Compound & Symmetry & Theory & Volume [Å³ per atom] \\
\hline
InAlSb2 & P-4m2 & PET-OMAD-S (machine-learned potential) & 31.7 \\